| Compound | System | Theory | d_Ti-O (new bond, final state) [angstrom] |
|---|---|---|---|
| anatase TiO2(001) ALD starting surface with 4.7 terminal hydroxyls (OH) per nm² | reaction O-H* + TiBr4 → O-TiBr3* + HBr (first ligand exchange), lateral cell area of 1.28 nm² | r²SCAN+rVV10 | 1.76 |